DFT results

compound & functional & minimum adsorbate–surface Br–Hf distance [angstrom] & Cl–Si bond distance in the adsorbate [angstrom] & longest intra-adsorbate Si-Br bond length [angstrom] \\
\hline
adsorbed SiBr₃Cl on the silicon-terminated (210) surface of HfSi (indexed with b < c < a) & rev-vdW-DF2 & 2.84 & 2.05 & 2.30 \\